When Sc₂NbPd₉ [P4/mmm] is calculated with DFT-r2SCAN, the ⟨ε_2^inter⟩ (800–2500 nm) is 17.
We ran DFT-r2SCAN on Mg₆PtBi₂ [P6̄2m] and found that its ⟨ε_2^inter⟩ (800–2500 nm) is 16.